transition-state theory on optB88-vdW//r²SCAN+rVV10 run on (2×1)-O/W(110) with 1/2 ML of O at 3-fold sites, MoOCl4 adsorbed, surface cell area 1.13 nm² (remark: not checked against measurements; a structure isn't fully relaxed; includes a rearrangement of the surface) finished: Arrhenius activation energy of molecular desorption (250 °C) = 2.27 eV, log10 of the rate constant of molecular desorption in s⁻¹ (150 °C) = -8.5, log10 of the rate constant of molecular desorption in s⁻¹ (250 °C) = -3.3, log10 of the rate constant of molecular desorption in s⁻¹ (350 °C) = 0.2, log10 of the rate constant of molecular desorption in s⁻¹ (450 °C) = 2.7
transition-state theory on optB88-vdW//r²SCAN+rVV10 run on amorphous HfO2 with 6.7×10¹⁴ OH/cm², HfCl4 adsorbed on a full inhibitor layer of 1,2-ethanedithiol (bound by ethanedithiol + OH* → C2H5S2* + H2O; 3.3 per nm²), surface cell area 1.19 nm² (remark: not checked against measurements; one patch of a glass that a learned potential made; with estimated vibrations) finished: Arrhenius activation energy of molecular desorption (250 °C) = 1.19 eV, log10 of the rate constant of molecular desorption in s⁻¹ (150 °C) = 4.0, log10 of the rate constant of molecular desorption in s⁻¹ (250 °C) = 6.8, log10 of the rate constant of molecular desorption in s⁻¹ (350 °C) = 8.6
transition-state theory on rev-vdW-DF2//r²SCAN+rVV10 run on methylated amorphous SiO2 (a model of SiOCH), with 2.8 Si-CH3 and 1.4 OH per nm², carrying the product of O-H* + Ru(acac)2(CO)2 → O-Ru(acac)(CO)2* + Hacac, H2 adsorbed, surface cell area 1.45 nm² (remark: not checked against measurements; one patch of a glass that a learned potential made; the slab may have a lower form) finished: Arrhenius activation energy of molecular desorption (250 °C) = 0.29 eV, log10 of the rate constant of molecular desorption in s⁻¹ (150 °C) = 12.0, log10 of the rate constant of molecular desorption in s⁻¹ (250 °C) = 12.6, log10 of the rate constant of molecular desorption in s⁻¹ (350 °C) = 13.1